Simulation summary

When an In atom (bonded to 6 O; 3.20 Å from the defect) at interstitial H (charge -1; as H on metal; nearest metals Ga at 1.6 Å, In at 2.5 Å, In at 2.8 Å, In at 3.1 Å and Ga at 3.2 Å) in amorphous InGaZnO₄ (a-InGaZnO₄) is calculated with HSE06 on r²SCAN geometries (remark: such values missed their lab check, which had only other elements; a learned potential made the glass; usually not the lowest form at this charge), the quadrupole coupling C_Q of ¹¹⁵In is -144 MHz.